First-principles data

Within r²SCAN, the Pb₅In₄Ca (100) surface [Cmmm] is found to have a workfunction of 3.86 eV.
The (10-12) surface of TaC [P63/mmc] was studied in r²SCAN, where its workfunction equals 4.17 eV. Experiment gives TaC (Fm-3m) a work function of 3.8 eV.